First-principles data

LDA (VWN) run on WC-type molybdenum monocarbide finished: density of states within about 0.2 eV of the Fermi energy = 0.212 states/eV per atom, average electron speed at the Fermi level = 5.664 10⁵ m/s, direction-averaged Drude plasma frequency = 4.306 eV, Drude plasma frequency for light polarized in the basal plane = 4.466 eV, Drude plasma energy ħω_p along the c axis = 3.964 eV, ρ0λ averaged over transport directions = 16.01 10⁻¹⁶ Ω m²
LDA run on Ta2RhCu [I4/mmm] finished: density of states within about 0.2 eV of the Fermi energy = 0.807 states/eV per atom, average electron speed at the Fermi level = 4.545 10⁵ m/s
PBEsol run on lutetium [P6_3/mmc] (remark: doubtful: the k-mesh, or the interpolation on it, may be too coarse) finished: density of states within about 0.2 eV of the Fermi energy = 1.633 states/eV per atom
LDA run on RuCu [P-6m2] finished: density of states within about 0.2 eV of the Fermi energy = 1.177 states/eV per atom, average electron speed at the Fermi level = 3.855 10⁵ m/s